Relaxed structures from a DFT study of interstitial Be at the threading edge (a-type) dislocation in AlN (P63mc)

They can include metastable forms and reference structures, such as a clean host or a free molecule. Learned potentials proposed many of the starting structures, and made any amorphous part.

The defect in the perfect supercell (Al336BeN336, charge +2), relaxed in r2SCAN:
673
Lattice="17.088 -18.8346 0 20.1949 18.8346 0 0 0 9.9566" pbc="T T T"
Al 17.076 -11.617 -0.001
Al 4.692 -0.93 -0.001
Al 16.941 -17.126 0.114
Al 18.642 -14.182 0.115
Al 3.254 1.709 0.114
N 15.557 -14.364 1.877
N 21.726 -14.364 1.877
N 10.88 -11.663 1.883
N 13.989 -11.666 1.886
N 17.091 -11.656 1.895
N 20.192 -11.655 1.895
N 23.294 -11.666 1.885
N 9.323 -8.971 1.882
N 12.431 -8.973 1.883
N 15.534 -8.967 1.886
N 18.642 -8.966 1.888
N 21.749 -8.967 1.886
N 24.852 -8.972 1.882
N 7.769 -6.28 1.883
N 10.876 -6.281 1.882
N 13.981 -6.278 1.883
N 17.088 -6.277 1.883
N 20.196 -6.277 1.883
N 23.302 -6.277 1.881
N 26.407 -6.28 1.881
N 29.514 -6.28 1.881
N 6.216 -3.59 1.886
N 9.322 -3.59 1.884
N 12.428 -3.588 1.882
N 15.535 -3.586 1.881
N 18.642 -3.586 1.88
N 21.749 -3.586 1.88
N 24.855 -3.587 1.88
N 27.961 -3.589 1.881
N 31.067 -3.589 1.883
N 1.554 -0.871 1.876
N 4.666 -0.897 1.895
N 7.77 -0.899 1.889
N 10.876 -0.897 1.883
N 13.982 -0.896 1.881
N 17.088 -0.895 1.879
N 20.195 -0.895 1.879
N 23.302 -0.895 1.879
N 26.408 -0.896 1.88
N 29.514 -0.897 1.883
N 32.62 -0.899 1.888
N 35.724 -0.897 1.895
N 6.216 1.788 1.895
N 9.323 1.793 1.886
N 12.429 1.794 1.881
N 15.535 1.795 1.879
N 18.642 1.796 1.878
N 21.749 1.796 1.878
N 24.855 1.795 1.879
N 27.961 1.795 1.881
N 31.067 1.793 1.886
N 34.173 1.788 1.895
N 7.758 4.481 1.885
N 10.87 4.483 1.882
N 13.98 4.485 1.88
N 17.088 4.486 1.878
N 20.195 4.487 1.878
N 23.303 4.486 1.878
N 26.41 4.486 1.88
N 29.52 4.484 1.882
N 32.632 4.481 1.885
N 9.315 7.172 1.883
N 12.425 7.174 1.88
N 15.533 7.176 1.879
N 18.642 7.177 1.879
N 21.749 7.177 1.879
N 24.856 7.177 1.879
N 27.965 7.175 1.881
N 10.871 9.863 1.881
N 13.979 9.864 1.88
N 17.088 9.867 1.88
N 20.195 9.869 1.88
N 23.302 9.869 1.881
N 26.41 9.866 1.881
N 15.533 12.555 1.881
N 18.642 12.56 1.882
N 21.749 12.562 1.883
N 24.855 12.559 1.883
N 17.086 15.245 1.886
N 20.197 15.256 1.885
N 23.3 15.256 1.885
N 17.074 -17.05 1.951
N 18.642 -14.334 1.951
N 3.121 1.785 1.951
Al 13.973 -15.252 2.478
Al 17.078 -15.242 2.525
Al 20.205 -15.242 2.525
Al 12.424 -12.555 2.476
Al 15.534 -12.548 2.478
Al 18.642 -12.51 2.522
Al 21.75 -12.548 2.478
Al 10.873 -9.866 2.472
Al 13.98 -9.861 2.475
Al 23.304 -9.86 2.474
Al 26.41 -9.865 2.471
Al 17.085 -9.846 2.482
Al 20.199 -9.845 2.482
Al 9.323 -7.178 2.472
Al 12.429 -7.174 2.472
Al 15.534 -7.166 2.474
Al 18.642 -7.162 2.475
Al 21.751 -7.165 2.473
Al 24.856 -7.173 2.471
Al 27.96 -7.176 2.47
Al 4.664 -4.49 2.475
Al 7.775 -4.492 2.474
Al 10.879 -4.487 2.472
Al 13.983 -4.481 2.471
Al 17.089 -4.478 2.471
Al 20.196 -4.477 2.47
Al 23.302 -4.48 2.47
Al 26.406 -4.484 2.47
Al 29.51 -4.488 2.471
Al 3.114 -1.8 2.478
Al 6.23 -1.807 2.482
Al 9.332 -1.799 2.475
Al 12.434 -1.794 2.471
Al 15.538 -1.79 2.47
Al 18.643 -1.789 2.469
Al 21.748 -1.79 2.468
Al 24.853 -1.792 2.469
Al 27.956 -1.796 2.471
Al 31.058 -1.8 2.474
Al 34.159 -1.808 2.482
Al 1.554 0.885 2.525
Al 4.701 0.873 2.522
Al 7.787 0.889 2.482
Al 10.885 0.895 2.474
Al 13.987 0.898 2.47
Al 17.091 0.9 2.468
Al 20.195 0.9 2.467
Al 23.3 0.899 2.468
Al 26.403 0.897 2.47
Al 29.505 0.894 2.473
Al 32.602 0.889 2.482
Al 35.689 0.873 2.522
Al 6.223 3.583 2.478
Al 9.327 3.587 2.474
Al 12.432 3.588 2.47
Al 15.537 3.589 2.468
Al 18.642 3.589 2.467
Al 21.748 3.589 2.467
Al 24.853 3.588 2.468
Al 27.958 3.588 2.47
Al 31.062 3.586 2.474
Al 7.771 6.28 2.475
Al 10.877 6.279 2.471
Al 13.983 6.278 2.469
Al 17.089 6.279 2.468
Al 20.195 6.278 2.468
Al 23.301 6.278 2.468
Al 26.407 6.278 2.47
Al 29.513 6.278 2.472
Al 12.428 8.968 2.47
Al 15.534 8.967 2.469
Al 18.641 8.967 2.469
Al 21.748 8.967 2.469
Al 24.855 8.967 2.47
Al 27.961 8.968 2.471
Al 13.978 11.656 2.47
Al 17.086 11.656 2.47
Al 20.194 11.656 2.471
Al 23.302 11.656 2.471
Al 26.41 11.656 2.471
Al 15.527 14.342 2.473
Al 18.637 14.344 2.474
Al 21.748 14.345 2.475
Al 20.187 17.035 2.478
N 13.983 -15.249 4.377
N 17.085 -15.246 4.413
N 20.198 -15.246 4.413
N 12.431 -12.559 4.376
N 15.537 -12.558 4.377
N 21.746 -12.558 4.377
N 18.642 -12.546 4.404
N 10.877 -9.868 4.372
N 13.984 -9.867 4.375
N 17.088 -9.863 4.38
N 20.195 -9.863 4.38
N 23.3 -9.867 4.374
N 26.406 -9.868 4.371
N 9.323 -7.177 4.371
N 12.43 -7.177 4.372
N 15.535 -7.173 4.373
N 18.642 -7.173 4.374
N 21.748 -7.173 4.372
N 24.854 -7.176 4.37
N 27.96 -7.177 4.37
N 4.661 -4.483 4.374
N 7.77 -4.487 4.373
N 10.877 -4.486 4.372
N 13.982 -4.484 4.371
N 17.089 -4.483 4.37
N 20.195 -4.483 4.37
N 23.301 -4.483 4.369
N 26.407 -4.485 4.369
N 29.513 -4.486 4.37
N 3.108 -1.792 4.377
N 6.217 -1.797 4.38
N 9.323 -1.796 4.374
N 12.429 -1.794 4.371
N 15.536 -1.793 4.369
N 18.642 -1.792 4.368
N 21.748 -1.792 4.368
N 24.854 -1.793 4.368
N 27.96 -1.795 4.37
N 31.066 -1.795 4.373
N 34.173 -1.796 4.38
N 1.554 0.892 4.413
N 4.67 0.89 4.404
N 7.771 0.895 4.38
N 10.876 0.896 4.373
N 13.982 0.898 4.369
N 17.089 0.898 4.368
N 20.195 0.899 4.367
N 23.301 0.898 4.368
N 26.408 0.897 4.369
N 29.513 0.896 4.372
N 32.619 0.895 4.38
N 35.719 0.891 4.404
N 6.212 3.585 4.377
N 9.319 3.586 4.374
N 12.427 3.588 4.37
N 15.534 3.589 4.368
N 18.642 3.589 4.367
N 21.749 3.589 4.367
N 24.856 3.589 4.368
N 27.963 3.588 4.37
N 31.071 3.586 4.374
N 7.764 6.276 4.375
N 10.872 6.277 4.371
N 13.98 6.279 4.369
N 17.088 6.28 4.368
N 20.195 6.28 4.367
N 23.302 6.28 4.368
N 26.41 6.279 4.369
N 29.518 6.278 4.372
N 12.425 8.968 4.37
N 15.534 8.97 4.369
N 18.641 8.971 4.369
N 21.749 8.971 4.369
N 24.856 8.97 4.369
N 27.964 8.969 4.37
N 13.979 11.658 4.37
N 17.087 11.661 4.37
N 20.195 11.662 4.371
N 23.302 11.662 4.371
N 26.41 11.66 4.371
N 15.532 14.349 4.372
N 18.641 14.352 4.374
N 21.749 14.354 4.375
N 20.195 17.043 4.377
Al 17.072 -17.051 4.965
Al 15.51 -14.337 4.966
Al 18.642 -14.332 4.965
Al 21.773 -14.337 4.966
Al 10.869 -11.658 4.962
Al 13.973 -11.652 4.965
Al 23.311 -11.651 4.965
Al 17.079 -11.641 4.976
Al 20.205 -11.641 4.976
Al 9.32 -8.97 4.961
Al 12.425 -8.966 4.962
Al 15.53 -8.958 4.965
Al 18.642 -8.956 4.967
Al 21.754 -8.957 4.964
Al 24.859 -8.965 4.961
Al 7.77 -6.284 4.961
Al 10.876 -6.279 4.961
Al 13.98 -6.273 4.961
Al 17.088 -6.27 4.962
Al 20.197 -6.27 4.962
Al 23.304 -6.272 4.96
Al 26.409 -6.277 4.959
Al 29.513 -6.281 4.959
Al 6.221 -3.598 4.965
Al 9.327 -3.592 4.962
Al 12.431 -3.587 4.96
Al 15.536 -3.583 4.96
Al 18.643 -3.582 4.959
Al 21.749 -3.582 4.958
Al 24.854 -3.585 4.958
Al 27.958 -3.589 4.959
Al 31.063 -3.593 4.961
Al 1.553 -0.926 4.966
Al 4.672 -0.915 4.976
Al 7.779 -0.903 4.967
Al 10.882 -0.898 4.962
Al 13.986 -0.895 4.959
Al 17.09 -0.893 4.958
Al 20.195 -0.893 4.957
Al 23.3 -0.894 4.957
Al 26.404 -0.896 4.958
Al 29.507 -0.899 4.961
Al 32.611 -0.904 4.967
Al 35.718 -0.915 4.976
Al 3.123 1.784 4.965
Al 6.235 1.792 4.976
Al 9.334 1.793 4.964
Al 12.435 1.795 4.96
Al 15.538 1.796 4.958
Al 18.643 1.796 4.957
Al 21.748 1.796 4.957
Al 24.852 1.795 4.958
Al 27.955 1.794 4.96
Al 31.056 1.792 4.964
Al 34.155 1.792 4.976
Al 7.779 4.487 4.965
Al 10.881 4.486 4.961
Al 13.985 4.486 4.958
Al 17.09 4.485 4.957
Al 20.195 4.485 4.956
Al 23.3 4.485 4.957
Al 26.405 4.485 4.958
Al 29.509 4.485 4.961
Al 32.61 4.487 4.965
Al 9.326 7.178 4.962
Al 12.43 7.175 4.959
Al 15.536 7.175 4.957
Al 18.642 7.174 4.957
Al 21.748 7.174 4.957
Al 24.854 7.174 4.958
Al 27.959 7.175 4.96
Al 10.875 9.866 4.959
Al 13.981 9.864 4.959
Al 17.087 9.863 4.958
Al 20.194 9.862 4.959
Al 23.301 9.863 4.959
Al 26.408 9.863 4.96
Al 18.639 12.55 4.961
Al 21.748 12.549 4.962
Al 24.857 12.55 4.962
Al 15.531 12.55 4.96
Al 17.081 15.236 4.964
Al 20.191 15.234 4.964
Al 23.305 15.234 4.965
N 17.087 -17.042 6.874
N 15.517 -14.341 6.875
N 18.642 -14.349 6.874
N 21.766 -14.341 6.875
N 10.877 -11.661 6.862
N 13.983 -11.659 6.867
N 17.086 -11.657 6.875
N 20.197 -11.657 6.875
N 23.3 -11.659 6.867
N 9.323 -8.971 6.86
N 12.429 -8.97 6.862
N 15.534 -8.967 6.864
N 18.642 -8.967 6.866
N 21.75 -8.967 6.864
N 24.854 -8.97 6.861
N 7.769 -6.281 6.861
N 10.875 -6.28 6.861
N 13.981 -6.277 6.861
N 17.088 -6.277 6.861
N 20.195 -6.276 6.861
N 23.302 -6.277 6.86
N 26.408 -6.279 6.859
N 29.514 -6.28 6.859
N 6.216 -3.591 6.864
N 9.322 -3.589 6.862
N 12.428 -3.588 6.86
N 15.535 -3.586 6.859
N 18.642 -3.586 6.859
N 21.749 -3.586 6.858
N 24.855 -3.587 6.858
N 27.961 -3.588 6.859
N 31.067 -3.589 6.861
N 1.554 -0.918 6.875
N 4.662 -0.901 6.875
N 7.77 -0.899 6.867
N 10.876 -0.897 6.861
N 13.982 -0.896 6.859
N 17.088 -0.895 6.857
N 20.195 -0.895 6.857
N 23.302 -0.895 6.857
N 26.408 -0.896 6.858
N 29.514 -0.897 6.861
N 32.62 -0.899 6.866
N 35.728 -0.901 6.874
N 3.108 1.792 6.874
N 6.217 1.793 6.875
N 9.323 1.794 6.864
N 12.429 1.795 6.859
N 15.535 1.795 6.857
N 18.642 1.796 6.856
N 21.748 1.796 6.856
N 24.855 1.795 6.857
N 27.961 1.795 6.859
N 31.066 1.794 6.864
N 34.172 1.793 6.874
N 7.767 4.482 6.867
N 10.873 4.484 6.861
N 13.98 4.485 6.858
N 17.088 4.486 6.857
N 20.195 4.486 6.856
N 23.302 4.486 6.857
N 26.409 4.485 6.858
N 29.517 4.484 6.861
N 32.623 4.482 6.867
N 9.318 7.173 6.862
N 12.426 7.174 6.859
N 15.534 7.176 6.857
N 18.641 7.177 6.857
N 21.749 7.177 6.857
N 24.856 7.176 6.858
N 27.964 7.175 6.86
N 10.872 9.864 6.859
N 13.98 9.864 6.858
N 17.088 9.866 6.858
N 20.195 9.868 6.859
N 23.302 9.867 6.859
N 26.41 9.866 6.86
N 15.533 12.554 6.86
N 18.641 12.557 6.861
N 21.749 12.559 6.862
N 24.856 12.557 6.862
N 17.086 15.244 6.864
N 20.194 15.247 6.867
N 23.304 15.247 6.867
Al 17.052 -15.227 7.354
Al 20.231 -15.227 7.354
Al 26.411 -9.864 7.45
Al 9.323 -7.178 7.45
Al 24.856 -7.171 7.449
Al 27.961 -7.176 7.448
Al 13.983 -4.481 7.449
Al 17.089 -4.477 7.449
Al 20.196 -4.477 7.449
Al 23.302 -4.479 7.448
Al 26.406 -4.484 7.448
Al 29.51 -4.488 7.449
Al 12.434 -1.794 7.449
Al 15.538 -1.79 7.448
Al 18.643 -1.789 7.447
Al 21.748 -1.79 7.447
Al 24.852 -1.792 7.447
Al 27.955 -1.796 7.449
Al 1.554 0.855 7.354
Al 13.987 0.898 7.448
Al 17.091 0.899 7.446
Al 20.195 0.9 7.446
Al 23.3 0.899 7.446
Al 26.403 0.897 7.448
Al 12.433 3.588 7.449
Al 15.537 3.589 7.447
Al 18.642 3.589 7.446
Al 21.748 3.589 7.446
Al 24.853 3.588 7.447
Al 27.957 3.587 7.449
Al 10.878 6.279 7.45
Al 13.983 6.278 7.447
Al 17.089 6.278 7.446
Al 20.195 6.278 7.446
Al 23.301 6.278 7.447
Al 26.406 6.278 7.448
Al 12.428 8.968 7.448
Al 15.534 8.967 7.447
Al 18.641 8.967 7.447
Al 21.748 8.967 7.448
Al 24.855 8.967 7.448
Al 27.961 8.968 7.449
Al 13.978 11.656 7.448
Al 17.085 11.655 7.449
Al 20.194 11.655 7.449
Al 23.302 11.655 7.45
Al 26.411 11.655 7.45
Al 13.958 -15.252 7.458
Al 12.421 -12.554 7.453
Al 15.527 -12.536 7.458
Al 18.642 -12.529 7.454
Al 21.757 -12.536 7.458
Al 10.873 -9.865 7.451
Al 13.978 -9.857 7.453
Al 23.306 -9.857 7.453
Al 17.086 -9.846 7.455
Al 20.198 -9.846 7.455
Al 12.428 -7.173 7.45
Al 15.534 -7.165 7.451
Al 18.642 -7.162 7.452
Al 21.751 -7.165 7.451
Al 4.666 -4.493 7.453
Al 7.775 -4.492 7.451
Al 10.879 -4.487 7.45
Al 3.121 -1.812 7.458
Al 6.23 -1.807 7.455
Al 9.332 -1.799 7.452
Al 31.057 -1.8 7.452
Al 34.16 -1.807 7.455
Al 4.685 0.882 7.454
Al 7.787 0.889 7.455
Al 10.885 0.895 7.451
Al 29.505 0.894 7.45
Al 32.603 0.889 7.455
Al 35.705 0.882 7.454
Al 6.237 3.583 7.458
Al 9.331 3.587 7.452
Al 31.058 3.586 7.453
Al 7.774 6.282 7.452
Al 29.512 6.278 7.45
Al 15.527 14.342 7.451
Al 18.635 14.341 7.452
Al 21.748 14.342 7.452
Al 20.18 17.023 7.458
Be 18.642 -16.145 9.036
N 17.227 -15.328 9.345
N 20.057 -15.328 9.344
N 26.404 -9.87 9.35
N 9.324 -7.178 9.35
N 24.852 -7.178 9.349
N 27.959 -7.178 9.348
N 10.878 -4.487 9.35
N 13.982 -4.484 9.349
N 17.089 -4.481 9.349
N 20.195 -4.481 9.348
N 23.301 -4.483 9.348
N 26.406 -4.486 9.348
N 29.512 -4.487 9.348
N 12.431 -1.794 9.349
N 15.536 -1.792 9.347
N 18.642 -1.792 9.347
N 21.748 -1.792 9.346
N 24.854 -1.793 9.347
N 27.959 -1.795 9.348
N 13.983 0.898 9.348
N 17.089 0.899 9.346
N 20.195 0.899 9.345
N 23.301 0.898 9.346
N 26.407 0.897 9.347
N 1.554 1.056 9.344
N 12.424 3.588 9.349
N 15.534 3.589 9.347
N 18.641 3.59 9.345
N 21.749 3.59 9.345
N 24.856 3.589 9.347
N 27.965 3.588 9.349
N 10.869 6.276 9.349
N 13.979 6.279 9.347
N 17.087 6.28 9.346
N 20.195 6.281 9.346
N 23.303 6.28 9.346
N 26.411 6.279 9.348
N 29.521 6.277 9.35
N 12.425 8.967 9.348
N 15.534 8.97 9.347
N 18.642 8.972 9.347
N 21.749 8.972 9.347
N 24.856 8.971 9.348
N 27.964 8.969 9.349
N 13.978 11.657 9.348
N 17.089 11.662 9.349
N 20.196 11.665 9.349
N 23.301 11.665 9.35
N 26.409 11.662 9.35
N 14.01 -15.259 9.36
N 12.438 -12.563 9.353
N 15.559 -12.576 9.36
N 21.724 -12.576 9.36
N 18.642 -12.51 9.361
N 10.879 -9.87 9.35
N 13.989 -9.874 9.354
N 17.087 -9.852 9.355
N 20.197 -9.852 9.355
N 23.295 -9.873 9.353
N 12.431 -7.179 9.35
N 15.534 -7.171 9.351
N 18.642 -7.169 9.351
N 21.749 -7.171 9.35
N 4.658 -4.476 9.354
N 7.772 -4.489 9.351
N 3.103 -1.764 9.36
N 6.226 -1.804 9.355
N 9.327 -1.798 9.352
N 31.063 -1.798 9.351
N 34.164 -1.803 9.355
N 4.701 0.873 9.361
N 7.781 0.891 9.355
N 10.879 0.896 9.35
N 29.511 0.895 9.35
N 32.609 0.891 9.355
N 35.689 0.873 9.361
N 6.185 3.575 9.359
N 9.311 3.585 9.353
N 31.079 3.585 9.353
N 7.757 6.272 9.352
N 15.53 14.346 9.35
N 18.644 14.359 9.353
N 21.749 14.362 9.352
N 20.199 17.071 9.359
Al 15.533 -14.35 9.946
Al 21.75 -14.35 9.946
Al 10.873 -11.66 9.94
Al 13.979 -11.659 9.945
Al 23.305 -11.659 9.945
Al 9.321 -8.972 9.939
Al 12.427 -8.969 9.941
Al 15.529 -8.953 9.944
Al 21.755 -8.952 9.944
Al 24.857 -8.967 9.94
Al 18.642 -8.948 9.946
Al 7.771 -6.285 9.94
Al 10.877 -6.281 9.939
Al 13.98 -6.272 9.94
Al 17.088 -6.268 9.94
Al 20.197 -6.268 9.94
Al 23.305 -6.271 9.939
Al 26.408 -6.278 9.938
Al 29.512 -6.282 9.938
Al 6.225 -3.602 9.944
Al 9.328 -3.594 9.941
Al 12.431 -3.587 9.939
Al 15.536 -3.583 9.938
Al 18.643 -3.581 9.937
Al 21.749 -3.582 9.937
Al 24.854 -3.585 9.937
Al 27.958 -3.59 9.938
Al 31.061 -3.595 9.94
Al 1.553 -0.899 9.946
Al 7.785 -0.907 9.946
Al 10.884 -0.899 9.94
Al 13.986 -0.895 9.938
Al 17.09 -0.893 9.936
Al 20.195 -0.893 9.936
Al 23.3 -0.894 9.936
Al 26.404 -0.896 9.937
Al 29.505 -0.9 9.94
Al 32.604 -0.908 9.946
Al 9.339 1.792 9.944
Al 12.436 1.795 9.939
Al 15.539 1.796 9.936
Al 18.643 1.796 9.935
Al 21.748 1.796 9.935
Al 24.852 1.795 9.936
Al 27.954 1.794 9.938
Al 31.051 1.791 9.944
Al 7.77 4.486 9.945
Al 10.877 4.485 9.939
Al 13.984 4.486 9.937
Al 17.089 4.486 9.935
Al 20.195 4.486 9.935
Al 23.301 4.485 9.935
Al 26.406 4.485 9.937
Al 29.512 4.485 9.94
Al 32.62 4.485 9.945
Al 9.322 7.176 9.94
Al 12.429 7.175 9.937
Al 15.535 7.175 9.936
Al 18.642 7.175 9.935
Al 21.748 7.175 9.936
Al 24.854 7.175 9.936
Al 27.961 7.175 9.938
Al 10.874 9.865 9.938
Al 13.98 9.863 9.937
Al 17.088 9.864 9.937
Al 20.195 9.864 9.937
Al 23.301 9.864 9.937
Al 26.408 9.864 9.938
Al 15.53 12.549 9.939
Al 18.641 12.553 9.939
Al 21.748 12.553 9.94
Al 24.856 12.553 9.94
Al 17.077 15.232 9.944
Al 20.195 15.243 9.944
Al 23.301 15.243 9.945
Al 20.208 -11.616 9.956
Al 35.698 -0.93 9.956
Al 6.258 1.782 9.956
Al 34.132 1.782 9.955
